Ba(NH3)2(BH4)2 (Pnc2, No. 30) | r2SCAN+rVV10 and r2SCAN | average high-frequency dielectric constant ε_∞ 2.49
tetragonal Ru2Si3, holes | HSE06 + SOC | S at carrier concentration 1e+18 cm⁻³ and T = 300 K 377 μV/K | S at carrier concentration 1e+19 cm⁻³ and T = 300 K 190 μV/K | S at carrier concentration 1e+20 cm⁻³ and T = 300 K 57 μV/K | S at carrier concentration 1e+21 cm⁻³ and T = 300 K 38 μV/K
palladium boride Pd5B2 (C2/c, No. 15) | r2SCAN meta-GGA | resistivity ρ at 300 K 19.0 μΩ·cm; vs observed: resistivity 26 μΩ cm (293 K)
indium tungsten oxide InWO4 (Cmmm, No. 65) | r2SCAN+U | square root of the a-axis mean-square displacement of O at 298 K 0.076 angstrom | root mean square displacement (RMSD) of O along the crystallographic b axis at 298 K 0.082 angstrom | rms thermal displacement of O atoms parallel to c at 298 K 0.067 angstrom